| Compound | Space group | Case | Method | E_f [eV per atom] | experimental value |
|---|---|---|---|---|---|
| FePd5H | P3 | - | DFT-r2SCAN | -0.08 | - |
| TiPdAl | P63/mmc | - | DFT-r2SCAN | -0.69 | - |
| AcI3 | P6_3/m | - | DFT-PBEsol | -1.60 | - |
| ordered Sn0.25Si0.75S2 | P1 | - | r²SCAN+rVV10 | -0.67 | - |
| RbAuTeO6 | Imma | - | DFT-r2SCAN | -0.80 | - |
| La2O2(CO3) | Ama2 | - | DFT-r2SCAN | -3.03 | - |
| ScTc3C | Pm-3m | - | DFT-r2SCAN | -0.11 | - |
| CaScBC2 | I4mm | without spin polarization | DFT-r2SCAN | -0.38 | - |
| BePO3F | P31c | - | DFT-HSE06 | -2.63 | - |
| Li2Mn3O(BO3)2 | Cc | - | DFT-r2SCAN | -2.25 | - |
| RbAu | Fm-3m | - | DFT-PBE | -0.26 | - |
| Sr2AgIn | Fm-3m | - | DFT-r2SCAN | -0.36 | - |
| delafossite AgCoO2 | R-3m | - | r²SCAN+rVV10 | -1.04 | - |
| Li2HfS3 | P-3m1 | - | r²SCAN+rVV10 | -1.55 | - |
| WCl4 | Ccc2 | - | r²SCAN+U+rVV10 | -1.01 | WCl4 (rhombohedral): formation enthalpy -443.5 kJ/mol (298 K) |
| RaMnCrO4 | Cc | - | DFT-r2SCAN | -2.37 | - |
| CeThO4 | P4/nmm | - | DFT-r2SCAN | -3.95 | - |
| Pt2ZrS4 | I41/a | - | DFT-r2SCAN | -1.00 | - |
| Be4ReN5 | P2_1 | - | DFT-r2SCAN | -0.77 | - |
| CsTl2VS4 | Ama2 | - | DFT-PBE | -0.81 | - |
| Sr4Mn2O7 | C2/m | - | r²SCAN+U | -2.76 | - |
| K2Ba4AuBi3 | I4/mmm | - | DFT-HSE06 | -0.86 | - |
| Zr3Ni | Pm-3n | - | DFT-r2SCAN | -0.03 | - |
| LiPtSb | F-43m | - | DFT-r2SCAN | -0.66 | - |
| W2Fe3Si | P6_3/mmc | - | DFT-r2SCAN | -0.15 | - |
| NH4HPI3 | P-1 | - | r²SCAN+D4 | -0.29 | - |
| Cs2AgFeBr6 | Fm-3m | - | DFT-HSE06 | -1.23 | - |
| RbVO3 | Pbcm | - | r²SCAN+rVV10 | -2.57 | - |
| TlSnSbSe3 | C2/m | - | r²SCAN+rVV10 | -0.41 | - |
| Cs3LiBSe4 | P-1 | - | DFT-PBE | -0.94 | - |
| ordered Cs0.25K0.75Br | P-6m2 | - | DFT-r2SCAN | -1.91 | - |
| Cr2RuO6 | P42/mnm | - | r²SCAN+U | -1.83 | - |